Zr2Pd3Cu4 in C2/m was studied in DFT-r2SCAN, where its enthalpy of formation equals -0.4 eV/atom.